Calculated properties

The reaction O-H* + O-Ta(NtBu)(NMe2)2* → (O)2Ta(NtBu)(NMe2)* + HNMe2 (later ligand exchange; following O-H* + Ta(NtBu)(NMe2)3 → O-Ta(NtBu)(NMe2)2* + HNMe2; the grafted Ta is bonded to one O of the surface) on amorphous SiO2 with 4.1 × 10¹⁴ OH groups/cm² (simulation box cross-sectional area: 1.45 nm2) was studied in r2SCAN+rVV10 (remark: one patch of a glass that a learned potential made), where its vacuum-aligned highest occupied eigenvalue of the initial slab equals -5.56 eV, its slab LUMO energy relative to vacuum before the reaction step equals -1.30 eV and its outward dipole moment of the cell at the transition state relative to the unreacted surface equals 0.34 e Å.